DFT results

Formula  Symmetry  Case  Theory  Distance between Ru and its nearest neighbor P in the +1 charge state [angstrom]  Magnitude of the Ru displacement from its lattice site for defect charge +1 [angstrom]  Distance between Ru and its nearest neighbor P in the 0 charge state [angstrom]  Magnitude of the Ru displacement from its lattice site for defect charge 0 [angstrom]  Distance between Ru and its nearest neighbor P in the -1 charge state [angstrom]  Magnitude of the Ru displacement from its lattice site for defect charge -1 [angstrom]
Al3 Ga1 P4  No. 215  Ru-for-Ga substitution, chemically ordered alloy  DD-RSH-CAM  2.27  0.01  2.29  0.10  2.33  0.00